Computed values

According to HISS, an O vacancy near the interface of monoclinic HfO2(001) on amorphous SiO2 (1.7 Å into the monoclinic HfO2 from interface 2, at a site bonded to 3 Hf, Fermi level at the VBM of monoclinic HfO2, against O2 molecules) (remark: one site in one model; not checked against measurements) has a formation energy (charge +1) of 2.28 eV, a formation energy (charge 0) of 7.06 eV, a formation energy (charge -1) of 13.41 eV and a formation energy (charge -2) of 19.70 eV. At the RPBE level, manganese at the Σ9 (114)[1-10] symmetric tilt grain boundary in fcc iridium (1 solute atom per 1.25 nm²) (remark: only its sign in r2SCAN was checked against measurements; the parted cell's thin grains changed as it relaxed) shows a Rice-Wang change in the work of separation per solute atom (negative if embrittling) (solute left where the cleavage finds it) of 0.20 eV.